DFT results

Calculations on FePd4Zn in P4/mmm (+3.6% shear strain between [110] and [001]) with mTASK (remark: not the ground state) yield a density of states N(E) averaged over approximately EF ± 0.4 eV of 0.436 states/eV per atom and a maximum site-projected spin moment of 3.618 μ_B.